r²SCAN+rVV10 predicts that tricarbonyl(trimethylenemethane)ruthenium adsorbed on amorphous HfO$_{2}$ with no terminating surface groups (1.19 nm² supercell) (remark: one patch of a glass that a learned potential made; the adsorbed molecule has a nearly broken bond) has a change in the cell's dipole moment on adsorption (positive if its positive end points outward) of 0.31 e Å, a zero-point correction to the adsorption energy of -0.02 eV and a harmonic entropy of adsorption (250 °C, 1 bar) of -203 J/(mol K).